Computed values

compound, space group, experiment, theory, result
copper(I) thiocyanate (CuSCN), P6₃mc, CuSCN (phase not stated): density = 2.846 g/cm³, DFT-r2SCAN, density ρ 2.98 g/cm3; E_hull (compound itself excluded from the hull) 286 meV per atom; cohesion energy 4.68 eV/atom
Mn₃As₂, F4̄3m, -, DFT-r2SCAN, density ρ 5.04 g/cm3; E_hull (compound itself excluded from the hull) 77 meV per atom; cohesion energy 3.45 eV/atom
LuOI, P4/nmm, -, r2SCAN+D4, density ρ 7.67 g/cm3; E_hull (compound itself excluded from the hull) -80 meV per atom
RbCaSb, P4/nmm, -, DFT-PBE, density ρ 3.28 g/cm3; E_hull (compound itself excluded from the hull) -97 meV per atom; cohesion energy 2.61 eV/atom
ZrTiSn, P6₃/mmc, -, DFT-r2SCAN, density ρ 7.13 g/cm3; cohesion energy 5.03 eV/atom; density of states at the Fermi level 0.24 per eV per atom
neon (Ne), Fm3̄m, "Ne (solid, Fm-3m): density = 1442 kg/m³ (solid just below freezing point), cohesive energy = 1.92 kJ/mol, or 0.0199 eV per atom (sublimation enthalpy at 0 K)", r2SCAN+rVV10, density ρ 2.06 g/cm3; cohesion energy 0.07 eV/atom
SrSn, Cmcm, "density = 5.02 g/cm³ (CrB type, X-ray diffraction)", DFT-r2SCAN, density ρ 4.91 g/cm3; E_hull (compound itself excluded from the hull) -77 meV per atom; cohesion energy 3.32 eV/atom; density of states at the Fermi level 0.37 per eV per atom
Cs₄CdBiP, R3m, -, DFT-PBE, density ρ 3.93 g/cm3; E_hull (compound itself excluded from the hull) -25 meV per atom; cohesion energy 1.74 eV/atom
cesium tetrachlorocuprate (Cs₂CuCl₄), Pnma, -, r2SCAN+rVV10, density ρ 3.54 g/cm3; E_hull (compound itself excluded from the hull) 13 meV per atom; cohesion energy 3.28 eV/atom
CaCo₂Ni₃, P6/mmm, -, DFT-r2SCAN, density ρ 6.71 g/cm3; cohesion energy 4.19 eV/atom; density of states at the Fermi level 1.376 per eV per atom
Y₅Pt₃Hg₂Pb₅, I4̄m2, -, DFT-r2SCAN, density ρ 10.39 g/cm3; E_hull (compound itself excluded from the hull) -12 meV per atom; cohesion energy 4.34 eV/atom; density of states at the Fermi level 0.28 per eV per atom
RbSn, P4₂/nnm, -, DFT-r2SCAN, density ρ 3.06 g/cm3; E_hull (compound itself excluded from the hull) 189 meV per atom; cohesion energy 2.19 eV/atom
IrTe2I, Pca21, -, r2SCAN+rVV10, density ρ 8.67 g/cm3; E_hull (compound itself excluded from the hull) -66 meV per atom; cohesion energy 3.86 eV/atom
orthorhombic dysprosium manganite, -, -, r2SCAN+U, density ρ 7.79 g/cm3; E_hull (compound itself excluded from the hull) -32 meV per atom
B₄O₅F₂, Pnma, -, DFT-r2SCAN, density ρ 2.83 g/cm3; E_hull (compound itself excluded from the hull) -4 meV per atom; cohesion energy 6.36 eV/atom
Li₃Ru₂ZnP₃, P4/nmm, -, DFT-r2SCAN, density ρ 4.52 g/cm3; E_hull (compound itself excluded from the hull) 32 meV per atom; cohesion energy 3.92 eV/atom; density of states at the Fermi level 0.20 per eV per atom
MgFeCrO₄, Cmc2₁, -, DFT-r2SCAN, density ρ 4.50 g/cm3; E_hull (compound itself excluded from the hull) 89 meV per atom; cohesion energy 5.31 eV/atom
PtI4, Fdd2, "PtI4 (phase not stated): density = 6.064 g/cm³ (298 K), cohesive energy = 2.22 eV per atom (heats of formation)", r2SCAN+rVV10, density ρ 6.97 g/cm3; E_hull (compound itself excluded from the hull) 118 meV per atom; cohesion energy 2.44 eV/atom; density of states at the Fermi level 0.78 per eV per atom
Y2CH2, P-3m1, -, DFT-PBE, density ρ 4.56 g/cm3; E_hull (compound itself excluded from the hull) 13 meV per atom; cohesion energy 4.70 eV/atom; density of states at the Fermi level 0.08 per eV per atom
Ag₂BaPbSe₄, I222, -, DFT-r2SCAN, density ρ 6.23 g/cm3; E_hull (compound itself excluded from the hull) 63 meV per atom; cohesion energy 3.36 eV/atom
Co₂HfIn, Fm3̄m, -, DFT-r2SCAN, density ρ 11.19 g/cm3; E_hull (compound itself excluded from the hull) -58 meV per atom; cohesion energy 4.86 eV/atom; density of states at the Fermi level 0.27 per eV per atom
BaSr(ClO₄)Cl₃, Pmn2₁, -, DFT-r2SCAN, density ρ 3.43 g/cm3; E_hull (compound itself excluded from the hull) 37 meV per atom; cohesion energy 3.75 eV/atom
RbLiTeO3, R3, -, DFT-PBE, density ρ 3.25 g/cm3; E_hull (compound itself excluded from the hull) 50 meV per atom; cohesion energy 3.88 eV/atom
NiCrOF₅, P1, -, r2SCAN+U, density ρ 4.00 g/cm3
Sr₂Ca₂Mn₃O₉, Imm2, -, r2SCAN+U, density ρ 4.73 g/cm3; E_hull (compound itself excluded from the hull) 44 meV per atom
HgPSe₃, P3̄1m, "HgPSe3 (monoclinic, C2/c): density = 6.15 g/cm³ (calculated from X-ray cell)", r2SCAN+rVV10, density ρ 6.10 g/cm3; cohesion energy 2.65 eV/atom
Cs₄Cd₂I₃Br₅, P1, -, r2SCAN+rVV10, density ρ 4.22 g/cm3; E_hull (compound itself excluded from the hull) 29 meV per atom; cohesion energy 2.78 eV/atom
Rb₂LiGaF₆, Fm3̄m, -, DFT-r2SCAN, density ρ 4.43 g/cm3; E_hull (compound itself excluded from the hull) 10 meV per atom; cohesion energy 4.21 eV/atom
CeGdRu₆C₂, Fm3̄m, -, DFT-r2SCAN, density ρ 10.77 g/cm3; cohesion energy 6.33 eV/atom; density of states at the Fermi level 0.37 per eV per atom
RbBaAlF₆, F4̄3m, -, DFT-r2SCAN, density ρ 4.44 g/cm3; E_hull (compound itself excluded from the hull) 4 meV per atom; cohesion energy 5.14 eV/atom
KMn₄NCl₆, P3, -, r2SCAN+U, density ρ 2.70 g/cm3; E_hull (compound itself excluded from the hull) 39 meV per atom
Rb₂NaOsO₆, Fmm2, -, DFT-r2SCAN, density ρ 5.17 g/cm3; cohesion energy 4.20 eV/atom